Calculated properties

Task: estimate the ωB97M-V//r²SCAN+rVV10 result for the reaction Hf(acac)4* → Hf vacancy + Hf(acac)4(g) at a top Hf atom (originally bonded to 6 F) on glassy HfF4 (surface area of 1.39 nm² per cell) (remark: not checked against measurements; a state may be metastable; crowded by its periodic images; includes a rearrangement of the surface; one site of one small amorphous model).
Answer: energy cost of releasing the etch product from the surface into the gas phase 3.08 eV